First-principles data

Formula; Symmetry; Theory; Result
ordered HgSe0.2S0.8; P3m1; r2SCAN+rVV10; "stiffness coefficient c11 77.6 GPa; stiffness coefficient c12 53.5 GPa; stiffness coefficient c13 45.5 GPa; stiffness coefficient c33 89.9 GPa; stiffness coefficient c44 10.4 GPa; stiffness coefficient c14 -0.6 GPa"
AsGaMg; C2; r2SCAN; stiffness coefficient c46 5.0 GPa